{"formula": "monoclinic Co4W3VGe4", "sg": "Pm, no. 6", "xc": "SOGGA", "remark": "doubtful: it includes the strain energy of another functional's geometry", "energy of mixing from VCoGe and WCoGe in the Pnma structure [meV/atom]": -6.350}